Simulation summary

With HSE03, we obtain for a free-standing 2D crystal of MnSeTe a calculated electronic band gap of 0.00 eV.

With rev-vdW-DF2, we obtain for a sheet of Po2Bi2S (two layers, parallel, Po over Bi) an adhesion energy between the two layers of 0.307 J/m².

With AM05, we obtain for Nb2AsP [Cm] a formation enthalpy of -0.91 eV/atom.

With DFT-PBEsol, we obtain for CNb2Si [No. 194] (remark: doubtful: two programs disagree under PBEsol) an optical extinction coefficient at a wavelength of 589 nm of 3.162.

Calculations on AlLu3O [No. 221] with DFT-PBEsol yield a calculated electronic band gap of 0.00 eV.

Calculations on SrYLuH8 [Pmm2] (2 + 2 superlattice) with PET-OMAD-S (machine-learned potential) yield a mean atomic volume of 13.7 Å^3/atom.

Calculations on chalcopyrite AGS with SCAN (remark: doubtful: it includes the strain energy of another functional's geometry) yield a formation enthalpy of -0.60 eV/atom. In the lab, AgGaS2 (I-42d) shows a formation enthalpy of -302.8 kJ/mol (298 K, EMF).

With SevenNet-0 (machine-learned potential), we obtain for Eu2FHLi2Te2 [No. 115] (1 + 1 superlattice) a Debye temperature (elastic) of 222.0 K.

Calculations on tetragonal scheelite bismuth orthovanadate [No. 88] with mBJ yield an onset of the high-absorption region (α ≥ 10/μm) of 2.727 eV, a reflectance at 589 nm of 20.98 %, a n at 589 nm of 2.690, an optical extinction coefficient at a wavelength of 589 nm of 0.000, a n at 193 nm of 2.464 and an optical extinction coefficient at a wavelength of 193 nm of 1.420. Experiment gives BiVO4 (phase not stated) a refractive index of 2.45 (single crystal, at 670 nm, mean refractive index).

Calculations on Ba2CaMgPb2 [No. 26] (1 + 1 superlattice) with MS2 (remark: doubtful: it includes the strain energy of another functional's geometry) yield a formation enthalpy of -0.55 eV/atom.

Calculations on AlK2RhS3Se [No. 8] (2 + 2 superlattice) with PBEsol+DMFT yield a largest persistent d-electron local moment in the paramagnet of 0.047 Bohr magnetons and a maximum instantaneous local moment of a d shell of 1.157 Bohr magnetons.

Calculations on Ag4BaPd2Sr [No. 12] (2 + 2 superlattice) with PET-OMAD-S (machine-learned potential) yield an incompressibility of 43 GPa.

With MS0, we obtain for As2GaH2InRb2 [No. 156] (1 + 1 superlattice) (remark: doubtful: it includes the strain energy of another functional's geometry) a formation enthalpy of -0.41 eV/atom.

With DFT-r2SCAN, we obtain for CdPd2W [No. 166] a density of 13.17 g cm⁻³, a mean nearest-neighbour distance of 2.771 angstrom, a unit-cell edge length a of 2.847 angstrom and a mean nearest-neighbour (NN) distance of cadmium for a coordination number of 12 of 2.868 angstrom.

Calculations on I6Rb2Zr [No. 225] with DFT (LDA) yield a mean atomic volume of 37.5 Å^3/atom.

Calculations on IrPtSi2 [No. 14] (2 + 2 superlattice) with HSEsol yield an electronic DOS in a window of about ±0.4 eV centered on the Fermi energy of 0.115 states/eV per atom.